Calculated properties

Q: What does r²SCAN+rVV10 give for single Zr atom on freestanding 1T-SnS2 monolayer with one S vacancy in the top S layer (adsorption site on approach from below) (remark: this method missed its lab check)?
A: The out-of-plane position relative to the sheet centre plane is -2.37 Å.

Q: What does r²SCAN on r²SCAN+rVV10 geometries give for the reaction Si-O + NH3 → Si-NH2 + H-O of one molecule with one Si-O bond in amorphous Si2N2O (at one 1.63 Å bond picked for a low transition state, with the attacked Si bonded to 3 O and 1 N, and the leaving O to 2 Si at an angle of 122° to the bond) (remark: barely checked against measurements; a learned potential made the glass; probably about 0.2 eV too low, to judge by coupled cluster on molecules; the attacked bond doesn't fully break)?
A: The relative TS energy ΔETS (w.r.t. the gas-phase reactant and guest-free glass) is 0.75 eV and the ETS − E(lowest state of the molecule beside the bond) is 1.45 eV.

Q: What does PBE0-D3(BJ)//ωB97X-D3(BJ) give for the gas-phase dissociation InH3(OMe2) → InH3 + Me2O (remark: not checked against measurements)?
A: The energy required to break the bond at T = 0 K is 0.53 eV.

Task: estimate the optB88-vdW//rev-vdW-DF2 result for CCHC* → CHC* + C* on O-precovered Rh(111) (13.9 O/nm²) (periodic surface cell of 1.01 square nanometres) (remark: the same calculation in rev-vdW-DF2 missed its lab check on clean surfaces' barriers; an adsorbed atom has sunk below the surface; the saddle has no imaginary mode on a rigid slab; the surface itself rearranges; the layer rearranges into a higher form than its reference, and a lower one may exist; the barrier may be too low, as DFT didn't follow the whole path).
Answer: activation barrier for the back reaction starting from separately adsorbed products 1.90 eV

Task: estimate the r²SCAN+rVV10 result for the added Ir atom (originally bonded to 3 Ir) carrying 1 HCOO on adatom-bearing Ir(111) (in-plane supercell area: 1.59 nm2).
Answer: QTAIM charge of the Ir atom 0.24 e, combined Bader charge of the ligands -0.56 e, Δz of the Ir atom (positive outward) -0.13 Å, minimum bond length of the Ir atom to the surface 2.42 Å and number of surface bonds retained by the Ir atom 3

Task: estimate the optB88-vdW//rev-vdW-DF2 result for delta′-niobium nitride (remark: not checked against measurements).
Answer: ΔEf -1.3 eV/atom
When NbN (phase not stated) is measured, the formation enthalpy is -56.2 kcal/mol, or -1.22 eV/atom (298 K).

Task: estimate the r²SCAN+rVV10 result for lone tin adatom on suspended monolayer 1H-WSe2 with a tungsten monovacancy (transition state for permeation through the layer).
Answer: out-of-plane position relative to the sheet centre plane 1.68 Å, Bader charge of Sn 1.07 e, Sn magnetic moment (Hirshfeld) 0.10 μ_B, total spin moment of the cell 2 μ_B, d_min(Sn–Se) 2.47 Å and deformation energy of the sheet 1.48 eV

Task: estimate the scalar-relativistic LDA result for an isolated pair of neutral Ge and Os atoms (lowest electronic state found, head-on collision, by centre-of-mass energy) (remark: not checked against measurements; lacks spin-orbit coupling, which matters here).
Answer: distance of closest approach at 1 eV 1.696 Å, distance of closest approach at 3 eV 1.651 Å, distance of closest approach at 10 eV 1.537 Å, distance of closest approach at 30 eV 1.364 Å and distance of closest approach at 100 eV 1.119 Å

Task: estimate the ωB97M-V//ωB97X-D3(BJ) result for the gas-phase dissociation AlCl2(SMe) → AlCl(SMe) + Cl (remark: not checked against measurements).
Answer: energy required to break the bond at T = 0 K 5.07 eV

Task: estimate the r2SCAN result for a Ga atom (bonded to 5 O; to 4 O without the defect; 2.06 Å from the defect) at an O vacancy (charge 0; the missing O was bonded to 1 In and 2 Ga; nearest metals In at 1.6 Å, Ga at 1.7 Å, Ga at 2.1 Å, Ga at 3.5 Å and Ga at 3.7 Å) in amorphous In-Ga-Zn oxide (In:Ga:Zn = 1:2:1) (remark: not checked against measurements; a learned potential made the glass; with the core hole its sign may differ).
Answer: ΔEB(Ga 1s, initial state) with respect to the pristine-film Ga average -0.12 eV and defect-induced initial-state shift in the Ga 1s binding energy of the same atom -0.23 eV

Q: What does LAK on r²SCAN geometries give for an O atom (bonded to 1 Ga and 2 Zn; 2.87 Å from the defect) at interstitial H (charge -1; as H on metal; nearest metals Zn at 1.6 Å, Zn at 1.8 Å, Zn at 3.3 Å, Ga at 3.4 Å and Ga at 3.7 Å) in amorphous InGaZnO4 of low density (5.24 g/cm³) (remark: such values missed their lab check; a learned potential made the glass; usually not the lowest form at this charge)?
A: The ¹⁷O quadrupolar coupling constant C_Q is 4.06 MHz.

Q: What does B2GP-PLYP-D3(BJ)//ωB97X-D3(BJ) give for the gas-phase dissociative ionization e⁻ + GeH2(OMe) → GeH(OMe) + H⁺ + 2 e⁻ (remark: not checked against measurements)?
A: The thermodynamic threshold energy at 0 K is 15.29 eV.

Task: estimate the PBE0-D3(BJ) result for gaseous [Mo(OEt)5]2 (remark: a ground state's spin is unsure).
Answer: ΔE(BS singlet − triplet) -0.8 kJ/mol

Q: What does r²SCAN+rVV10 give for polar orthorhombic (Pca21) ZrO2 with N on 6.25% of the anion sites and compensating vacancies on 3.12% of the O sites (stress-free, Zr32O58N4 cell, single domain, axis 1 the long one and 3 along the polarization as counted from fluorite) (remark: not checked against measurements; the polar phase is strongly distorted; a more distorted form of the stress-free polar phase is lower)?
A: The d33 is -0.1 pm/V, the d31 is -0.4 pm/V, the d32 is -2.0 pm/V, the d15 is 1.4 pm/V, the d24 is 13.9 pm/V and the effective piezoelectric coefficient d33,f of a clamped film along c is -0.94 pm/V.

Task: estimate the r2SCAN result for an ordered alloy with Sn substituting for 1 of 16 Si atoms in silicon (Si) (space group Fd-3m) (cell formula Si15Sn, SG F-43m, charge 0, shear plane (111), shear direction [11-2], other σij = 0).
Answer: strain normal to the shear plane at 21% shear strain 0.1 %, strain normal to the shear plane at 24.5% shear strain -0.1 %, strain normal to the shear plane at 28% shear strain -0.3 %, strain normal to the shear plane at 31.5% shear strain -0.6 %, strain normal to the shear plane at 35% shear strain -1.1 % and strain normal to the shear plane at 38.5% shear strain -1.4 %

Q: What does rev-vdW-DF2 give for a parallel bilayer of HfS2 in AbC AbC stacking (sites lettered from the bottom, anions in capitals) (remark: not checked against measurements)?
A: The calculated electronic band gap is 1.1 eV.

Q: What does PBEsol on rescaled r²SCAN geometries give for F trapped at a vacancy of Si in Ni2Si (space group Pnma) (remark: not checked against measurements)?
A: The common logarithm of the vacancy content per matrix atom that puts half of the F in F–vacancy complexes at 100 °C is -30.8, the common logarithm of the vacancy content per matrix atom that puts half of the F in F–vacancy complexes at 400 °C is -17.6 and the common logarithm of the vacancy content per matrix atom that puts half of the F in F–vacancy complexes at 800 °C is -11.6.

Task: estimate the PBEsol result for NiAs-type palladium monotelluride (r2SCAN lattice parameters and atomic positions).
Answer: Sharvin conductance per unit area through the (0001) plane 0.908 ×10¹⁵ S/m², Sharvin conductance per unit area through the (10-10) plane 0.601 ×10¹⁵ S/m², Sharvin conductance per unit area through the (11-20) plane 0.631 ×10¹⁵ S/m² and Sharvin conductance per unit area through the (10-11) plane 0.678 ×10¹⁵ S/m²

Q: What does LAK on r²SCAN geometries give for an In atom (neighbours O at 2.11, 2.12, 2.15, 2.20 and 2.58 Å; nearest metal Ga at 2.93 Å; 2.09 Å from the defect) at an O vacancy holding one H (charge 0; as H on metal; the missing O was bonded to 1 In and 2 Ga; nearest metals Ga at 1.9 Å, In at 2.1 Å, Ga at 2.1 Å, Ga at 3.1 Å and Ga at 3.6 Å) in amorphous In-Ga-O with In:Ga = 1:5 (remark: a learned potential made the glass; this form is never the stable one in HSE06)?
A: The Ns↑ − Ns↓ in the atom's PAW sphere is 0.054 electrons, the p-electron spin moment of the atom within its PAW sphere is 0.044 electrons and the spin-up minus spin-down d occupation in the atom's PAW sphere is 0.009 electrons.

Q: What does a collision-limit estimate on PBE0-D3(BJ) give for the gas-phase reaction GaH2(CF3) → GaH(CF3) + H (remark: not checked against measurements)?
A: The common logarithm of an upper bound on the high-pressure-limit rate constant in s⁻¹ at 200 °C is -19.0, the common logarithm of an upper bound on the high-pressure-limit rate constant in s⁻¹ at 300 °C is -12.8 and the common logarithm of an upper bound on the high-pressure-limit rate constant in s⁻¹ at 400 °C is -8.4.

Q: What does r²SCAN+rVV10 give for the reaction O-H* + ZnMe2 → O-ZnMe* + CH4 (first ligand exchange) on hydroxylated β-Ga2O3 substrate, (010) face, OH site density 5.8 nm^-2 (terminal) and 5.8 nm^-2 (bridging) (1.37 nm² simulation cell)?
A: The new Zn-O bond length in the product is 1.95 Å.

Task: estimate the r2SCAN result for an O atom (bonded to 3 In and 1 Zn; 2.78 Å from the defect) at an O vacancy (charge +2; the missing O was bonded to 2 In, 1 Ga and 1 Zn; nearest metals In at 2.1 Å, Zn at 2.4 Å, Ga at 2.4 Å, In at 2.7 Å and In at 3.5 Å) in amorphous 2:1:1 indium-gallium-zinc oxide (remark: not checked against measurements; a learned potential made the glass; the structure isn't a minimum in HSE06; without the cell's charged background, about 0.2 eV higher per unit of positive charge; with the core hole its sign may differ).
Answer: ΔEB(O 1s, initial state) with respect to the pristine-film O average 0.67 eV and defect-induced initial-state shift in the O 1s binding energy of the same atom 0.16 eV

Q: What does HSE06 give for an Al atom (bonded to 4 As at 2.48 Å; 0.7 Å into the In0.5Al0.5As from the interface) in a stack of coherently strained In0.5Al0.5As on In0.5Ga0.5As(001) (remark: one small model of the interface; the alloy is an ordered stand-in)?
A: The ground-state intrinsic atomic orbital (IAO) charge on the aluminum atom is 0.33 e.

Task: estimate the rev-vdW-DF2 result for Ru(CO)5* → Ru(CO)4* + CO* on Ru/Si-terminated RuSi(110) with the CsCl structure (remark: it probably has a faster way to split; further bonds break past the saddle).
Answer: Ru-C bond length in the transition state (breaking bond) 2.48 Å, ν‡ (magnitude of the imaginary frequency, fixed slab) 43 1/cm, net adsorbate charge at the transition state from Bader analysis -0.52 e and ZPE difference between transition state and initial state 0.00 eV

Q: What does rev-vdW-DF2//PBE0-D3(BJ) give for the gas-phase reaction AlH(N(CH3)2)2 → AlH(N(CH3)2) + N(CH3)2 (remark: not checked against measurements)?
A: The ΔH_rxn at 298 K is 357.5 kJ/mol.

Task: estimate the r²SCAN+rVV10//rev-vdW-DF2 result for the elementary step CH2NH2* + * → CH2* + NH2* on tetragonal MoSi2(112) with Si termination (remark: not checked against measurements).
Answer: reaction energy relative to isolated adsorbed species, without coadsorbate interactions -0.92 eV

Q: What does vdW-DF2 give for SiMe3(OH) adsorbed on bare Ru(0001) (coverage 0.99 per nm², intact)?
A: The min. d(O–Ru), adsorbate O to surface Ru is 2.36 Å.

Task: estimate the RPBE//r²SCAN+rVV10 result for the etch step *Mo + *Br → MoBr(g) (the Mo is an adatom, and takes Br from the terrace) on Mo(110) bearing 0.9 terrace Br per nm² (in-plane supercell area: 1.12 nm2) (remark: not checked against measurements; a higher saddle may lie on the way; a lower path may exist).
Answer: reaction barrier 0.49 eV and energy barrier of the back reaction from the adsorbed products 0.03 eV

Task: estimate the PBEsol + transition-state theory with r²SCAN vibrations result for Al8Mo3 (space group C2/m) (0.2 at.% excess Mo, cell with β = 101°) (remark: the same calculation in r2SCAN missed its lab check on diffusion in compounds; a lower path may exist).
Answer: activation energy for net-transport (non-tracer) diffusion of Al along the c axis at 300 °C 2.68 eV, log10 D_Al (cm²/s) at 100 °C, ∥ c, net transport, not tracer -39.3, log10 D_Al (cm²/s) at 300 °C, ∥ c, net transport, not tracer -26.7 and log10 D_Al (cm²/s) at 400 °C, ∥ c, net transport, not tracer -23.2

Q: What does r2SCAN give for an O atom (neighbours Ga at 1.79 Å (which has 4 O), Ga at 1.89 Å (3 O), Ga at 2.00 Å (5 O); 2.77 Å from the defect) at an O vacancy holding one H (charge +1; as H on metal; the missing O was bonded to 2 In and 2 Ga; nearest metals In at 2.2 Å, Ga at 2.4 Å, Ga at 2.4 Å, In at 2.8 Å and Ga at 3.4 Å) in amorphous In-Ga-O with In:Ga = 1:1 (remark: such values missed their lab check; a learned potential made the glass)?
A: The ¹⁷O quadrupolar coupling constant C_Q is 6.05 MHz and the asymmetry parameter η of the electric field gradient tensor is 0.63.

Q: What does HSE06 give for a hafnium–oxygen divacancy (VHf–VO) in HZO (HfZrO4) (space group Pc) (polar orthorhombic phase, Hf and Zr in alternate (001) planes, charge -3, spin 1/2, on the O site with 2 Hf and 1 Zr at a mean 2.11 Å, about C1 symmetry, nucleus: Zr with 6 O at 2.02 to 2.28 Å, with the most spin) (remark: hardly checked against measurements for such a metal; much of the isotropic part may be the PAW potential's error; the isotropic part is numerically unsure by about 3 MHz; the orbital term is left out, and may be large; the isotropic part lacks core polarization)?
A: The ⁹¹Zr principal hyperfine coupling constant of smallest magnitude is -104 MHz, the ⁹¹Zr principal hyperfine coupling constant of intermediate magnitude is -115 MHz and the A(⁹¹Zr) principal value (largest in magnitude) is -150 MHz.

Q: What does LAK give for InPtSc (space group P-62m) (r2SCAN lattice parameters and atomic positions)?
A: The mean Fermi velocity vF is 4.48 ×10⁵ m/s.